DFT results

monoclinic Lu₃TeS₂Br₃ (P2₁/m), gap: HSE06, wavelength: 589, thickness: 500 by r2SCAN+D4 with independent particles and HSE06's gap, where absorption reaches 1 per μm (remark: by direct transitions alone, 0.52 eV above the indirect gap) => threshold energy hν for an absorption coefficient of 1 per micron 2.75 eV
tetragonal Cd₂SiO₄ (I4̄2d) by PBE => ΔE_f -1.81 eV/atom